Q: What does r²SCAN give for the Sn_Zn–Al_Zn complex in wurtzite zinc monoxide (P63mc) (charge +1, Cs symmetry, local vibrational mode: the highest of 7, mainly a stretch of O-Al) (remark: its lab check passed, but had no case like this; the structure may be metastable in r2SCAN)?
A: The harmonic wavenumber shift Δν for ¹⁸O-for-¹⁶O substitution at one oxygen atom 1.76 Å from the defect's aluminum is -22.6 cm^-1.

Task: estimate the r2SCAN with half a core hole result for an O atom (neighbours Ga at 1.82 Å (which has 4 O), Ga at 1.86 Å (4 O), Zn at 2.02 Å (4 O); 2.41 Å from the defect) at an O vacancy (charge +2; the missing O was bonded to 3 Ga and 1 Zn; nearest metals Ga at 2.1 Å, Zn at 2.3 Å, Ga at 2.4 Å, Ga at 2.4 Å and Ga at 3.1 Å) in low-density amorphous InGaZnO4 (5.53 g/cm³) (remark: such values missed their lab check; a learned potential made the glass).
Answer: O K-edge absorption onset shift relative to the same atom without the defect 0.02 eV and shift in the center of gravity of the O K-edge absorption relative to the same atom without the defect -0.22 eV

Q: What does HSE give for the W_Hf–Sc_Hf complex in baddeleyite-type hafnium(IV) oxide (net charge -1, spin quantum number 1, approx. C1 local symmetry)?
A: The combined contribution of all hafnium atoms to the net spin magnetisation is 0.06 electrons, the combined contribution of all oxygen atoms to the net spin magnetisation is 0.42 electrons, the combined contribution of all scandium atoms to the net spin magnetisation is 0.00 electrons and the combined contribution of all tungsten atoms to the net spin magnetisation is 1.51 electrons.

Task: estimate the r²SCAN result for Ru (P63/mmc) (in biaxial tension in (11-20), equal strains in the plane, free along its normal).
Answer: volumetric strain under a biaxial strain of 0.8% 1.1 %, volumetric strain under a biaxial strain of 2% 2.8 %, volumetric strain under a biaxial strain of 4% 5.9 % and volumetric strain under a biaxial strain of 6% 9.0 %

Task: estimate the GGA-PBEsol result for a single Al adatom on monolayer WSe2 under 1.5% of biaxial tension (remark: the same calculation in r2SCAN+rVV10 missed its lab check on barriers).
Answer: lowest hopping diffusion barrier 0.236 eV

Task: estimate the G0W0@ωB97X-D3(BJ)//ωB97X-D3(BJ) result for gaseous PI2 (name: phosphorus diiodide) (remark: not checked against measurements).
Answer: IE of occupied level 1, numbered from the top with degenerate levels merged 8.4 eV, IE of occupied level 2, numbered from the top with degenerate levels merged 9.7 eV, IE of occupied level 3, numbered from the top with degenerate levels merged 9.9 eV, IE of occupied level 4, numbered from the top with degenerate levels merged 10.0 eV, IE of occupied level 5, numbered from the top with degenerate levels merged 10.3 eV and IE of occupied level 6, numbered from the top with degenerate levels merged 11.0 eV

Q: What does HSE06 on r2SCAN geometries give for an In atom (bonded to 6 O; 3.46 Å from the defect) at an O vacancy holding one H (charge -1; as H on metal; the missing O was bonded to 1 In, 1 Ga and 2 Zn; nearest metals Zn at 1.6 Å, Ga at 1.7 Å, Zn at 2.0 Å, In at 2.6 Å and Zn at 3.2 Å) in amorphous In-Ga-Zn oxide (In:Ga:Zn = 4:2:3) (remark: such values missed their lab check, which had only other elements; a learned potential made the glass; it may ionize in a larger cell; metals trap two of the electrons, and in HSE06 such forms are almost never as stable as charge +1)?
A: The quadrupole coupling constant C_Q of ¹¹⁵In is -174 MHz.

Task: estimate the r2SCAN molecular dynamics result for a recoiling S atom in MoS2 (2H polytype, bonded to 3 Mo, 150-atom cell at 0 K, at r2SCAN+rVV10's lattice, kicked along [-1 0.04 0.96 0.42], 4° from pointing at a bonded neighbour, on a line that passes 0.2 Å from the Mo atom 2.4 Å ahead, one trajectory after a recoil of 24.8 eV).
Answer: residual Mo vacancy count 0.00, residual S vacancy count 1, number of surviving interstitials, off-site atoms and antisites 1, number of replacement atoms (excluding antisites) 0.00 and final distance of the primary recoil atom from its original lattice site 5.6 Å

Task: estimate the transition-state theory on RPBE//r2SCAN+rVV10 result for the reaction O-Co(C5H5)* + MeOH → O-Co(OMe)* + CpH (co-reactant's ligand exchange; following O-H* + CoCp2 → O-Co(C5H5)* + CpH; the grafted Co is bonded to one O and one OH of the surface) on α-cristobalite SiO2(101) with 4.9 Q3 silanols (single Si-OH) per nm² (1.63 nm² supercell) (remark: r2SCAN+rVV10 missed its lab check on barriers; a spin crossing wasn't calculated; the reference surface isn't in its lowest form; the reference surface relaxed to a lower form).
Answer: base-10 logarithm of the per-site rate (s⁻¹, per free site) of barrier crossing from the gas at 1 Torr and 100 °C -10.1, base-10 logarithm of the per-site rate (s⁻¹, per free site) of barrier crossing from the gas at 1 Torr and 200 °C -7.8, base-10 logarithm of the per-site rate (s⁻¹, per free site) of barrier crossing from the gas at 1 Torr and 300 °C -6.3 and base-10 logarithm of the per-site rate (s⁻¹, per free site) of barrier crossing from the gas at 1 Torr and 400 °C -5.3

Task: estimate the r²SCAN result for the (101) surface of titanium monosilicide (TiSi) (Pnma) (FeB prototype with b < c < a, 15.8 Å slab terminated by titanium on both faces, relaxed in 1×1, cleavage between layers 0.38 Å apart, Si at 1.06 Å depth from the outermost atom) (remark: r2SCAN probably overstates the clean faces' magnetism).
Answer: outward displacement from the ideal bulk position 0.14 Å, magnitude of the lateral shift from the unrelaxed bulk position 0.28 Å, q_Bader -0.67 e and nearest-neighbour Si-Si distance 2.376 Å

Task: estimate the harmonic transition-state theory on optB88-vdW//rev-vdW-DF2 result for the reaction Co(iPr-amd)2* → Co(iPr-amd)* + iPr-amd* on Si-terminated CoSi2(111) precovered with 2.0 N(CH3)2 per nm² (1.49 nm² cell, iPr-amd: N,N'-diisopropylacetamidinate) (remark: the same calculation in rev-vdW-DF2 missed its lab check on clean surfaces' barriers; a lower path may have been missed; only an estimate, as no saddle converged; may be too fast, as any rise to the separated fragments isn't counted).
Answer: base-10 logarithm of the forward reaction rate constant in s⁻¹ at 200 °C 3.1, base-10 logarithm of the forward reaction rate constant in s⁻¹ at 300 °C 4.3, base-10 logarithm of the forward reaction rate constant in s⁻¹ at 400 °C 5.1 and log10 of the unblocked reaction probability per gas-surface encounter at 300 °C (no blocking by the layer) -0.4

Task: estimate the ωB97M-V//ωB97X-D3(BJ) (ωB97X-V for some structures) result for the protonolysis reaction WF6 + CH3C(O)OH → W(CH3C(O)O)F5 + HF in the gas phase (remark: this method missed its lab check on activation energies).
Answer: singlet TS enthalpy relative to isolated reactants (T = 298 K) 47.5 kJ mol⁻¹

Task: estimate the G0W0@ωB97X-D3(BJ)//ωB97X-D3(BJ) result for gaseous Hf(NMe2)3(O2CH) (name: tris(dimethylamido)(formato)hafnium) (remark: not checked against measurements).
Answer: IE of occupied level 7, numbered from the top with degenerate levels merged 12.8 eV, IE of occupied level 8, numbered from the top with degenerate levels merged 13.1 eV, IE of occupied level 9, numbered from the top with degenerate levels merged 13.6 eV, IE of occupied level 10, numbered from the top with degenerate levels merged 13.8 eV, IE of occupied level 11, numbered from the top with degenerate levels merged 14.7 eV and IE of occupied level 12, numbered from the top with degenerate levels merged 15.1 eV

Task: estimate the r2SCAN molecular dynamics result for the recoil ejection of As from the surface of clean GaAs(110) surface (single trajectory, 10.06 eV given to the As on top of the slab (3 As-Ga bonds to the surface), directed 50° off the outward normal along a random unobstructed azimuth, 1.35 nm² lateral cell, 0 K).
Answer: normal translational energy E_n of As at time 15.84 fs 3.95 eV, normal translational energy E_n of As at time 32.37 fs 3.93 eV, normal translational energy E_n of As at time 48.48 fs 3.25 eV, normal translational energy E_n of As at time 65.7 fs 2.61 eV, normal translational energy E_n of As at time 86.68 fs 1.94 eV and normal translational energy E_n of As at time 112.17 fs 1.36 eV

Q: What does ωB97X-D3(BJ) give for gaseous GeCl3OOH?
A: The dipole moment is 1.45 D.

Q: What does HSE06 on r2SCAN geometries give for an In atom (with a share of the trapped electrons; neighbours O at 2.08, 2.14, 2.31 and 2.39 Å; nearest metal Zn at 2.51 Å; 3.5 Å from the defect) at interstitial H (charge -1; as a hydroxyl; nearest metals Zn at 2.5 Å, In at 2.6 Å, In at 2.8 Å, Zn at 2.8 Å and In at 3.5 Å) in amorphous In-Zn oxide (In:Zn = 1:1) (remark: such values missed their lab check, which had only other elements; a learned potential made the glass; it may ionize in a larger cell; metals trap two of the electrons, and in HSE06 such forms are almost never as stable as charge +1; includes a lasting rearrangement of the glass)?
A: The quadrupole coupling constant C_Q of ¹¹⁵In is -403 MHz and the EFG asymmetry parameter η is 0.23.

Q: What does r²SCAN give for a Zn atom (bonded to 4 O; 2.76 Å from the defect) at interstitial H (charge -1; as a hydroxyl; nearest metals Zn at 2.4 Å, Zn at 2.5 Å, Zn at 2.7 Å, Zn at 2.8 Å and In at 2.8 Å) in amorphous In-Zn oxide (In:Zn = 1:5) (remark: not checked against measurements; a learned potential made the glass; it may ionize in a larger cell; metals trap two of the electrons, and in HSE06 such forms are almost never as stable as charge +1; includes a lasting rearrangement of the glass; without the cell's charged background, about 0.2 eV higher per unit of positive charge; with the core hole its sign may differ)?
A: The initial-state Zn 1s binding energy relative to the average for zinc in the defect-free film is 0.38 eV and the initial-state contribution to the Zn 1s binding energy shift, referenced to the same atom with no defect present is 0.29 eV.

Task: estimate the binary-encounter-Bethe (BEB) theory on G0W0 levels//ωB97X-D3(BJ) result for gaseous CrBr (name: chromium monobromide) (remark: not checked against measurements).
Answer: total EI cross section (10 eV) 0.363 Å², total EI cross section (12 eV) 1.50 Å², total EI cross section (15 eV) 3.18 Å², total EI cross section (20 eV) 5.22 Å², total EI cross section (30 eV) 7.58 Å² and total EI cross section (50 eV) 9.17 Å²

Q: What does HSE give for the V_Ga–Mn_Ga complex in wurtzite gallium mononitride (P63mc) (charge 0, spin 5/2, about Cs symmetry, nucleus: Ga with 4 N at 1.93 to 1.95 Å, 3.16 Å from the atom with the most spin, mean of 2 alike) (remark: may be spin-contaminated)?
A: The nuclear quadrupole coupling constant (NQCC) of gallium-69 is 14.8 MHz, the EFG asymmetry parameter η is 0.29, the net unpaired spin inside the atomic Voronoi polyhedron is 0.013 electrons, the N_s↑ − N_s↓ in the atom's PAW sphere is 0.008 electrons, the l = 1 component of the spin population in the atom's PAW sphere is 0.013 electrons and the d-orbital spin population in the atom's PAW sphere is -0.003 electrons.

Q: What does r2SCAN-D4//ωB97X-D3(BJ) give for Nb(OH)F4 + H2O → Nb(OH)2F3 + HF (gas-phase protonolysis) (remark: the same calculation in ωB97M-V missed its lab check on transition metals' reaction enthalpies)?
A: The reaction enthalpy ΔH_r (298 K) is 34.4 kJ mol⁻¹.

Q: What does r²SCAN give for wurtzite AlN co-doped with Zn (8.33% of cation sites) and Zr (8.33% of cation sites) (film orientation (0001), -2% biaxial strain, single quasi-random Al40Zn4Zr4N48 supercell, lowest unconstrained path located for switching 48 formula units) (remark: not checked against measurements)?
A: The polarization switching barrier is 88.6 meV per formula unit.

Task: estimate the r2SCAN on r2SCAN+rVV10 geometries result for a C atom (bonded to 3 H and Si; one of 3 alike) of intact adsorbed SiMe3(OH) on pristine (010) facet of Pnma NiSi (smallest lattice constant b) (coverage 0.89 × 10¹⁴ cm⁻²) (remark: the thin slab distorts; the surface is metastable, as it has a lower form; the hole is probably overscreened in this small cell).
Answer: final-state Bader charge of C, including the core-hole charge -1.44 e and adsorbate Bader electron gain in the core-hole state (overstates charge transfer) 0.31

Task: estimate the GGA-PBEsol result for HfO2 (polar orthorhombic, No. 29) doped with La and V on 6.25% and 6.25% of the cation sites respectively (zero stress, single Hf28La2V2O64 SQS cell, homogeneous polarization switching with polar and spacer layers interchanged) (remark: not checked against measurements).
Answer: E_reversed − E_initial (dopants fixed in place) 5.8 meV per formula unit and c-axis spontaneous polarization, half the polarization change on switching 44.6 μC/cm2

Task: estimate the r²SCAN result for Zn2SnO4 (P4122) with Sb on 12.5% of the Sn sites (1.5×10²¹ cm⁻³) (periodic array of neutral dopants, at the undoped r2SCAN lattice, no spin-orbit coupling) (remark: the same calculation in HSE06 missed its lab check).
Answer: calculated ΔE_g (undoped host, same electron density, jellium background) -0.021 eV, blue shift of the absorption edge of the undoped host at the same electron concentration in jellium 1.362 eV, Drude effective mass of the pure host with as many conduction electrons on a homogeneous positive background 0.469 m_0 and bare plasma frequency ω_p of the dopant-free host with equally many electrons in jellium 2.13 eV